1. monoclinic HfO<sub>2</sub>, Nb-N pair (Nb<sub>Hf</sub>–N<sub>O</sub>), most stable configuration of each charge state: DD-r²SCAN (remark: not checked against measurements) minimum principal component of the elastic dipole tensor for q = 0 (positive = expansive) -5.6 eV, second-largest principal component of the elastic dipole tensor for charge state 0 (positive if the defect expands the lattice) -2.8 eV, P<sub>1</sub> in the 0 charge state (elastic dipole principal values ordered P<sub>1</sub> ≥ P<sub>2</sub> ≥ P<sub>3</sub>, positive for dilatation of the crystal) -1.3 eV
2. H-terminated Si<sub>0.5</sub>Ge<sub>0.5</sub>(100)-(2×1) with one H per dimer atom, etch step (*Si)GeF3 + HF(g) + H2O(g) → *SiH + GeF4(g) + H2O(g) (HF breaking the last Ge-Si back bond, with H2O as the proton's relay; once the site has reacted with 2 HF), Ge site with initial Ge-F bond lengths of 1.73, 1.75 and 1.75 Å and Ge-Si of 2.39 Å, cleavage of the 2.39 Å bond, 1.22 nm² surface cell: HSE06-D3(BJ)//r²SCAN+rVV10 (remark: its k-points omit Γ, so the gap may be too wide; one random arrangement of the alloy) calculated thin-slab bandgap (before the etch step, surface states included) 2.22 eV, highest occupied orbital energy of the initial slab on the absolute vacuum scale -5.89 eV, slab LUMO energy vs. vacuum before the reaction step -3.67 eV, calculated band gap of the thin slab at the transition state, including surface states 1.78 eV
3. amorphous mixed oxide of indium, gallium and zinc in the atomic proportions 3:1:1, Ga atom (neighbours O at 1.88, 1.96, 1.96 and 2.01 Å; H at 1.66 Å; nearest metal In at 2.95 Å; 1.66 Å from the defect) at an O vacancy with one H 2.8 Å away (charge -1; as H on metal; the missing O was bonded to 3 In and 1 Ga; the metals nearest to the vacant site are Ga at 1.4 Å, In at 2.0 Å, In at 2.5 Å, In at 3.6 Å and Ga at 3.9 Å): HSE06 on r²SCAN geometries (remark: such values missed their lab check; a learned potential made the glass; metals trap two of the electrons, and in HSE06 such forms are almost never as stable as charge +1) gallium-71 quadrupolar coupling C_Q 14.4 MHz, quadrupole asymmetry parameter η 0.27
4. magnesium and titanium co-doped zinc blende Al<sub>0.67</sub>Sc<sub>0.33</sub>N, 4.17 at.% Mg and 4.17 at.% Ti on the cation sublattice, relaxed lattice parameters and positions (zero stress), one Al<sub>28</sub>Sc<sub>16</sub>Ti<sub>2</sub>Mg<sub>2</sub>N<sub>48</sub> SQS, no configurational averaging: r²SCAN+rVV10 mean q<sub>B</sub>(Al) 2.48 e, mean q<sub>B</sub>(Sc) 1.86 e, mean q<sub>B</sub>(Mg) 1.69 e, mean q<sub>B</sub>(Ti) 2.02 e, mean q<sub>B</sub>(N) -2.22 e
5. amorphous indium-zinc oxide (1:2 In:Zn), Zn atom (bonded to 4 O; 2.63 Å from the defect) at interstitial H (charge -1; as H on metal; nearest metals Zn at 1.7 Å, Zn at 1.7 Å, Zn at 2.6 Å, Zn at 2.7 Å and Zn at 2.9 Å): r2SCAN meta-GGA (remark: such values missed their lab check; a learned potential made the glass; usually not the lowest form at this charge; includes a lasting rearrangement of the glass) ⁶⁷Zn quadrupolar coupling constant C_Q 21.6 MHz, quadrupole asymmetry parameter η 0.73
6. the gas-phase protolysis Sc(Me-amd)Cp2 + HI → Sc(Me-amd)CpI + CpH, Me-amd: N,N'-dimethylacetamidinate: transition-state theory with Eckart tunneling on PBE0-D3(BJ)//ωB97X-D3(BJ) (remark: the same calculation in ωB97M-V missed its lab check on rates) log10 of the high-pressure-limit rate constant (cm³ molecule⁻¹ s⁻¹) at 100 °C -17.5, log10 of the high-pressure-limit rate constant (cm³ molecule⁻¹ s⁻¹) at 200 °C -16.9, log10 of the high-pressure-limit rate constant (cm³ molecule⁻¹ s⁻¹) at 300 °C -16.4, log10 of the high-pressure-limit rate constant (cm³ molecule⁻¹ s⁻¹) at 400 °C -16.1
7. cleavage by aqueous HCl of the Ti–N bond in a Ti(OH)<sub>3</sub>-NHTi(OH)<sub>3</sub> cluster modeling the oxidized surface of titanium nitride, explicit solvation by 3 extra waters, 1 molar etchant in preassociated form, bond from metal to entering group formed first: PBE0-D3(BJ)/SMD//B3LYP-D4 (remark: this method missed its lab check; the change with temperature is unreliable; rough, as its top isn't a saddle; the metal has fewer neighbors than in many solids, so may react far more easily than its film; the metal may hold too few waters; ωB97M-V's barriers on metals are below measured ones; forms with a further bridge, which can be much lower, were left out) log10 of the Eyring rate constant per bond (s⁻¹) at 80 °C and 1 M preassociated etchant 10.0
8. IrSi in Pnma, Os dopant on an Ir site (Os<sub>Ir</sub>), chemical-potential range limited by precipitation of the pure elements or by vacancies forming spontaneously, without other compounds as competing phases: optB86b-vdW on r²SCAN geometries (remark: not checked against measurements) Os impurity formation energy in the Ir-rich limit, referenced to bulk Os 0.94 eV, Os impurity formation energy in the Si-rich limit, referenced to bulk Os -0.36 eV
9. gas-phase proton-transfer reaction Hf(NH<sub>2</sub>)<sub>2</sub>Cl<sub>2</sub> + NH<sub>3</sub> → Hf(NH<sub>2</sub>)<sub>3</sub>Cl + HCl: ωB97X-D3(BJ) R_Hf–Cl (reacting bond in reactant 1) 2.36 Å, Mayer bond index for the Hf-Cl bond that reacts in the first reactant 1.07, Hirshfeld atomic charge on hafnium in reactant 1 0.73 e, length of the reacting H–N bond in the second reactant 1.01 Å, Mayer bond order of the second reactant's reacting hydrogen–nitrogen bond 1.00
10. TiAl<sub>3</sub> in I4/mmm, vacancy-mediated Y diffusion, occupying the Al lattice site, associated with a missing Al atom: optB86b-vdW on r²SCAN geometries (remark: not checked against measurements; activation energies built on it missed their lab check) migration energy in the (001) plane 1.48 eV, upper-bound activation energy for migration in three dimensions 2.09 eV, peak energy of the highest impurity–vacancy exchange step, measured from the most strongly bound impurity–vacancy pair 1.48 eV
11. the aqueous cleavage of the Ga-N bond of GaCl2(H2O)-NHGa(OH)2(H2O) (a cluster model of GaN) by acid hydrolysis with H3O⁺, 3 further explicit waters, etchant at 1 mol/L, hydrolysis: ωB97M-V/SMD//B3LYP-D4 (remark: this method missed its lab check; includes the metal's uptake of water; the metal may hold too few waters; forms with a further bridge, which can be much lower, were left out) free energy of the pre-reaction complex with respect to the isolated reactants at 25 °C -13.3 kJ mol⁻¹, transition-state Gibbs energy with respect to the separated reactants (Ga–N scission, 25 °C) 57.9 kJ mol⁻¹, relative free energy of the product complex (PC) at 25 °C, with the sum of the isolated reactants set to zero -40.8 kJ mol⁻¹
12. CdTe (F-43m) with Sb replacing 6.25% of the Te atoms (9.0×10²⁰ cm⁻³), non-SOC calculation, ordered array of charge-neutral dopants, undoped r2SCAN+rVV10 cell parameters: HSE06 on r²SCAN geometries (remark: this method missed its lab check; the mass is rough, as the band is strongly mixed) m*<sub>opt</sub> (holes) 0.590 mₑ, plasma energy E<sub>p</sub> without background dielectric screening 1.45 eV